First-principles data

r2SCAN gives an In atom (bonded to 6 O; 3.85 Å from the defect) at interstitial H (charge +1; as a hydroxyl; nearest metals In at 2.5 Å, In at 2.6 Å, In at 2.8 Å, In at 2.9 Å and In at 2.9 Å) in amorphous In-Ga oxide (In:Ga = 3:1) (remark: such values missed their lab check, which had only other elements; a learned potential made the glass) a quadrupole coupling C_Q of ¹¹⁵In of 161 MHz and a field-gradient asymmetry η of 0.65.
r²SCAN + transition-state theory with r²SCAN vibrations gives an Al self-interstitial in Al3Nb (I4/mmm) (Strukturbericht D0_22) (remark: this method missed its lab check on diffusion in compounds) a log10 of the defect's own diffusion coefficient in cm²/s at 300 °C (along c) of -15.9.
r²SCAN+rVV10 predicts that a C atom (bonded to 3 H and Al, and to Ti of the surface) of intact adsorbed AlMe2Cl on bare TiN(100) (coverage 0.86 per nm²) has a shortest bond length C-H of 1.09 Å, a longest bond length C-H of 1.10 Å, a bond length C-Al of 1.99 Å, a bond length C-Ti (to the surface) of 2.65 Å and a height above the adsorbate-free surface's top heavy atom of 2.5 Å.
r²SCAN with semicore states predicts that an O atom (bonded to 1 In and 2 Ga at 1.88 to 2.05 Å) in amorphous 3:1:1 indium-gallium-zinc oxide (no defects, quench #1) (remark: such values missed their lab check; a learned potential made the glass) has a quadrupole coupling C_Q of ¹⁷O of 3.33 MHz.
r2SCAN gives an interstitial Cl atom in Hf2Si (I4/mcm) a relaxation volume (192-site supercell) of 19.7 Å³ and a distance from the defect atom to the nearest Hf atom of 2.29 Å.
HSE06 on r²SCAN geometries gives an In atom (neighbours O at 2.05, 2.06, 2.15, 2.20 and 2.33 Å; nearest metal Ga at 3.17 Å; 5.07 Å from the defect) at an O vacancy (charge +1; the missing O was bonded to 2 Ga and 1 Zn; nearest metals Ga at 1.8 Å, Ga at 1.9 Å, Zn at 2.7 Å, Ga at 3.5 Å and Zn at 3.6 Å) in amorphous 1:3:2 indium-gallium-zinc oxide (remark: a learned potential made the glass; this form is never the stable one in HSE06) a net s spin on the atom (in its PAW sphere) of 0.003 electrons, a net p spin on the atom (in its PAW sphere) of 0.003 electrons and a net d spin on the atom (in its PAW sphere) of 0.001 electrons.
HSE06 on r²SCAN geometries predicts that an O atom (bonded to 3 Ga; 3.03 Å from the defect) at interstitial H (charge +1; as a hydroxyl; nearest metals Ga at 2.4 Å, Ga at 2.5 Å, Ga at 2.5 Å, Ga at 2.7 Å and Ga at 2.8 Å) in a-Ga2O3 (remark: such values missed their lab check; a learned potential made the glass) has a quadrupole coupling C_Q of ¹⁷O of 5.81 MHz.
r²SCAN+rVV10 predicts that the reaction Ge-O + H2 → Ge-H + H-O of one molecule with one Ge-O bond in amorphous GeO2 (at one 1.76 Å bond picked as typical, with the attacked Ge bonded to 4 O, and the leaving O to 2 Ge at an angle of 126° to the bond, with the molecule beside it, before it reacts) (remark: a learned potential made the glass) has a Bader charge of the attacked Ge of 2.48 e, a Bader charge of the leaving O of -1.26 e, a Bader charge of the molecule's attacking H of 0.00 e and a Bader charge of the transferred H of 0.00 e.
DD-r²SCAN gives the complex formed by Mg incorporated on the Al sublattice and an Al vacancy in wurtzite AlN (ground-state structure at each charge state q) (remark: the spin is unsure; not checked against measurements) a relaxation volume (charge 0) of 10.5 Å³, a slope of the formation energy with tensile biaxial strain in the (001) plane (charge 0) of -249 meV/%, a slope of the formation energy with tensile strain under uniaxial stress along [100] (charge 0, minimum over orientations) of -90 meV/% and a slope of the formation energy with tensile strain under uniaxial stress along [100] (charge 0, maximum over orientations) of -88 meV/%.
r²SCAN ΔSCF on r²SCAN+rVV10 geometries predicts that an N atom (bonded to 3 Si, and to Si of the surface) of intact adsorbed trisilylamine on amorphous SiO2 after drying, with 1.4 free OH/nm² and exposed, strained Si centers (adsorption density 0.69 nm⁻²) (remark: its lab check passed, but had no case like this; one small patch, and a learned potential made the glass; the surface is metastable, as it has a lower form; at best metastable, as a reacted form is lower) has a core-level N 1s binding energy (from the vacuum level of the adsorbate-free surface, calibrated to one measured line) of 405.36 eV.
r²SCAN+rVV10 gives a Zr atom (in C6H18N3Zr; bonded to 3 N, and to 3 O of the surface) of the adsorbed product of the step O-H* + Zr(NMe2)4 → O-Zr(NMe2)3* + HNMe2 on hydroxylated α-Al2O3(0001) surface with 15.3 bridging OH groups per nm² (adsorption density 0.73 nm⁻²) (remark: the product may have lower forms) a shortest bond length Zr-N of 2.09 Å, a longest bond length Zr-N of 2.16 Å, a shortest bond length Zr-O (to the surface) of 2.07 Å, a longest bond length Zr-O (to the surface) of 2.44 Å and a height above the adsorbate-free surface's top heavy atom of 1.8 Å.
r2SCAN gives LiTaO3 (R3c) (LiNbO3-type structure, in tension along [2-1-10], other stresses relaxed) a Young's modulus (at small strain) of 216 GPa.